Simulation summary

Q: What does DD-PBE0 on HSE06 geometries give for carbon in an interstitial position (C_i) in monoclinic HfO2 [P21/c] (charge +3, spin 1/2, about C1 symmetry, nucleus: Hf with 7 O at 2.01 to 2.33 Å, 4.52 Å from the atom with the most spin) (remark: this charge is never the stable one; the isotropic part lacks core polarization)?
A: The isotropic ¹⁷⁷Hf hyperfine coupling a is 12.5 MHz and the axial ¹⁷⁷Hf hyperfine coupling b (A∥ = a + 2b) is 0.97 MHz.

Q: What does DD-PBE0 on HSE06 geometries give for an oxygen–zirconium divacancy (VO–VZr) in hafnium zirconium oxide HfZrO4 [Pc] (polar orthorhombic phase, Hf and Zr in alternate (001) planes, charge -3, spin 1/2, on the O site with 1 Hf and 2 Zr at a mean 2.11 Å, about C1 symmetry, nucleus: Hf with 7 O at 2.03 to 2.28 Å, 3.5 Å from the atom with the most spin) (remark: the isotropic part lacks core polarization)?
A: The isotropic ¹⁷⁷Hf hyperfine coupling a is 27.0 MHz and the axial ¹⁷⁷Hf hyperfine coupling b (A∥ = a + 2b) is 0.74 MHz.

Task: estimate the HSE06 result for oxygen-site nitrogen next to an oxygen-site vacancy (NO–VO) in zircon-type HfSiO4 (charge +2, spin 1/2, about Cs symmetry, nucleus: Hf with 6 O at 2.04 to 2.32 Å and 1 N at 2.20 Å, 2.2 Å from the atom with the most spin) (remark: the isotropic part lacks core polarization).
Answer: isotropic ¹⁷⁷Hf hyperfine coupling a -24.4 MHz and axial ¹⁷⁷Hf hyperfine coupling b (A∥ = a + 2b) -1.32 MHz